Compound & Symmetry & System & Method & Remark & Electrical resistivity at T = 295 K for a square cross-section interconnect line with 5 nm width [μΩ-cm] & Electrical resistivity at T = 295 K for a square cross-section interconnect line with 10 nm width [μΩ-cm] & Electrical resistivity at T = 295 K for a square cross-section interconnect line with 20 nm width [μΩ-cm] \\
\hline
Ta$_{3}$B$_{4}$ & Immm, orthorhombic & (101) single crystal, in-plane transport perpendicular to [010], fully diffuse surface scattering (p = 0) & r2SCAN + a Boltzmann size-effect model & not checked against measurements; its bulk resistivity comes from a calculation that missed its lab check & 36.1 & 23.4 & 17.0 \\
CoYGe$_{2}$ & Cmcm, orthorhombic & (100) single crystal, in-plane transport perpendicular to [001], fully diffuse surface scattering (p = 0) & r2SCAN + a Boltzmann size-effect model & not checked against measurements; its bulk resistivity comes from a calculation that missed its lab check & 164 & 108 & 80.7 \\
MoCo2B4 & Immm & (111) top surface, current in that plane and perpendicular to [1-10], single crystal with fully diffuse surfaces & r2SCAN + a Boltzmann size-effect model & not checked against measurements; its bulk resistivity comes from a calculation that missed its lab check & 64.5 & 40.0 & 27.3 \\
AlNi$_{2}$Lu$_{2}$ & Immm, orthorhombic & (010) single crystal, in-plane transport perpendicular to [100], fully diffuse surface scattering (p = 0) & r2SCAN + a Boltzmann size-effect model & not checked against measurements; its bulk resistivity comes from a calculation that missed its lab check & 43.8 & 32.7 & 27.2 \\